amorphous ZnO-WO$_{3}$-In$_{2}$O$_{3}$ (21.3 mol% WO$_{3}$ and 6.4 mol% In$_{2}$O$_{3}$, balance ZnO) was studied in r²SCAN with HSE06's shift (remark: a learned potential made the glass), where its calculated Tauc band gap equals 3.31 eV and its optical constant n at 633 nm equals 2.013.
amorphous TiO$_{2}$ was studied in DFT (r2SCAN) (remark: a learned potential made the glass), where its low-frequency dielectric constant equals 33.7.
amorphous Ga$_{2}$O$_{3}$-GeO$_{2}$ (46.2 mol% GeO$_{2}$, balance Ga$_{2}$O$_{3}$) was studied in DFT (r2SCAN) (remark: a learned potential made the glass), where its low-frequency dielectric constant equals 10.1.
Within r²SCAN with HSE06's shift, amorphous B$_{2}$O$_{3}$-Al$_{2}$O$_{3}$-SiO$_{2}$ (34.7 mol% B$_{2}$O$_{3}$ and 26.6 mol% Al$_{2}$O$_{3}$, balance SiO$_{2}$) (remark: a learned potential made the glass) is found to have a calculated Tauc band gap of 6.89 eV and an optical constant n at 633 nm of 1.533.
Within r²SCAN+rVV10, amorphous SiO$_{2}$-P$_{2}$O$_{5}$-K$_{2}$O (20 mol% P$_{2}$O$_{5}$ and 13.3 mol% K$_{2}$O, balance SiO$_{2}$) (remark: a learned potential made the glass) is found to have a dens. of 2.374 g/cm3, an elastic modulus of 45.9 GPa, a mean cation coordination number of 4.63, a mean bond length ⟨d⟩ of 1.984 Å and a formation energy relative to the pure elements of -2.68 eV atom⁻¹.
amorphous S$_{67}$Ge$_{18}$Si$_{15}$ was studied in r²SCAN+D3 (remark: a learned potential made the glass), where its energy of formation (E$_{form}$) equals -0.436 eV atom⁻¹.
amorphous Si$_{0.15}$C$_{0.73}$H$_{0.12}$ (density 2.847 g/cm³) was studied in r²SCAN+rVV10 (remark: a learned potential made the glass), where its elastic modulus equals 354 GPa, its CN_avg equals 3.72, its mean bond length ⟨d⟩ equals 1.669 Å, its formation energy relative to the pure elements equals 0.472 eV atom⁻¹ and its pressure equals 12 GPa.
amorphous Te$_{36}$S$_{25}$Se$_{25}$Ge$_{14}$ was studied in DFT (r2SCAN) (remark: a learned potential made the glass), where its low-frequency dielectric constant equals 16.1.
amorphous B$_{2}$O$_{3}$-CaO-SiO$_{2}$ (34.6 mol% SiO$_{2}$ and 23.5 mol% B$_{2}$O$_{3}$, balance CaO) was studied in r²SCAN with HSE06's shift (remark: a learned potential made the glass), where its calculated Tauc band gap equals 6.74 eV and its optical constant n at 633 nm equals 1.615.
amorphous Zn70Ga20In10 oxide was studied in DFT (r2SCAN) (remark: a learned potential made the glass), where its low-frequency dielectric constant equals 12.7.
Within r²SCAN+rVV10, amorphous Se$_{54}$Ga$_{26}$Ge$_{20}$ (remark: a learned potential made the glass) is found to have a dens. of 4.797 g/cm3, an elastic modulus of 34.9 GPa, a CN_avg of 3.15, a mean bond length ⟨d⟩ of 2.482 Å and a formation energy relative to the pure elements of -0.402 eV atom⁻¹.
Within r²SCAN with HSE06's shift, amorphous Sb$_{41}$Te$_{27}$As$_{20}$S$_{12}$ (remark: a learned potential made the glass; this method failed a lab check: Tauc gap, between like materials) is found to have a calculated Tauc band gap of 0.514 eV.